hybrid DFT (HSE06) gives the La_Hf–Ti_Hf center in ordered Hf0.5Zr0.5O2 (#7) (ordered alloy, lowest-energy configuration for each charge state) (remark: the pair may not be bound; the supercell may bias an open shell's anisotropy; it may have changed its form; not checked against measurements) a change in defect formation energy at +2% biaxial strain in the (001) plane for charge state -3, with the Fermi level at the VBM of -509 meV.